{"compound": "rock salt GaN with Be on 16.7% of the cation sites and Zr on 16.7% of the cation sites", "system": "stress-free, one quasi-random Ga32Be8Zr8N48 cell", "method": "HSE06 on r²SCAN+rVV10 geometries", "remark": "this method missed its lab check", "computed band gap (counting any defect levels) [eV]": 3.3}
{"compound": "amorphous multicomponent oxide with In, Ga and Zn cations in a mole ratio of 3:1:1", "system": "In atom (bonded to 5 O; 3.87 Å from the defect) at interstitial H (charge -1; as H on metal; nearest metals In at 1.9 Å, In at 2.0 Å, Zn at 2.7 Å, Ga at 2.9 Å and In at 3.4 Å)", "method": "DFT (r2SCAN)", "remark": "such values missed their lab check, which had only other elements; a learned potential made the glass; usually not the lowest form at this charge", "quadrupole coupling constant C_Q of ¹¹⁵In [MHz]": 249, "quadrupole asymmetry parameter η": 0.35}